First-principles data

## single Hf dopant replacing a host atom 3.9 Å under the Pd(100) surface
BEEF-vdW on rescaled rev-vdW-DF2 geometries results
remark: the same calculation in rev-vdW-DF2 missed its lab check on pure metals
Hf-for-Pd substitution energy vs. solid hafnium and palladium: -4.05 eV